{"compound": "dimerized Si(100) (2×1) with one Si-H bond on every dimer atom vs. a-SiO2 with [OH] = 4.1 nm⁻²", "system": "initial uptake of tricarbonyl(trimethylenemethane)ruthenium after the inhibitor trimethoxy(propyl)silane (100 Pa; a full layer wherever it stays), gas-phase precursor at a pressure of 10 Pa", "method": "transition-state theory on HSE06-D3(BJ)//r2SCAN+rVV10 (no better than guessing on published processes)", "remark": "r2SCAN+rVV10 missed its lab check on sticking probabilities; first steps on ideal surfaces, not a film's selectivity; one patch of a glass that a learned potential made; the limits are for a further step that takes 1 s or no time; the reference surface relaxed to a lower form; the slab has a lower form; this approach missed its lab check on selectivity; uptake on H-terminated Si is rough", "log10 relative uptake rate (H-terminated Si vs. SiO2, 250 °C, lower limit)": -7.3, "log10 relative uptake rate (H-terminated Si vs. SiO2, 350 °C, lower limit)": -5.8, "upper limit at 250 °C of log10(uptake rate on H-terminated Si / uptake rate on SiO2)": -5.1, "upper limit at 350 °C of log10(uptake rate on H-terminated Si / uptake rate on SiO2)": -1.9}